First-principles data

MoWO4Cl4 (space group Pm) / DFT-r2SCAN (remark: doubtful: it includes the strain energy of another functional's geometry) / energy of mixing from WO2Cl2 and MoO2Cl2 in the Pmc21 structure: 3.011 meV/atom